GeSb₂Se₄, two-dimensional structure by rev-vdW-DF2 → mean in-plane Young's modulus of the sheet 83.69 N/m
6H-CdI2 (space group P-3m1), +3% biaxial strain in the (0001) plane, other dimensions held by PET-OMAD-S+D3(BJ) (machine-learned potential) → lowest optical phonon at the zone centre (negative if imaginary) 15.15 cm⁻¹
CdScAlTe₄ (space group I4̄, no. 82) by PBE → formation energy -0.62 eV/atom
LiCr₃O₈ (space group Pnnm, no. 58), +2% uniaxial strain along [001], other dimensions held by r2SCAN0 (remark: not the ground state) → calculated band gap 4.03 eV